DFT results

[GGA-PBE] ZrFe4Co6Pd (P4/mmm): maximum atomic magnetic moment μ_max = 2.81 μB, μ_0M_s = 1.51 T, spin polarization ratio at the Fermi energy (absolute value) = 25 %, energy change from FM to the most stable non-FM ordering = 111 meV per magnetic atom
[HSE] rhombohedral NaP2N3F2 (No. 146): enthalpy of formation = -1.34 eV atom⁻¹
[r²SCAN+rVV10] orthorhombic monopotassium phosphate: mass per unit volume = 2.40 g/cm³, decomposition energy (negative if stable) = -25 meV atom⁻¹, cohesive energy = 4.57 eV atom⁻¹; vs measured: KH2PO4 (I-42d): density = 2.34 g/cm³ (single crystal)
[r²SCAN] Rb2VO2(AsO4) (P21): enthalpy of formation = -2.10 eV atom⁻¹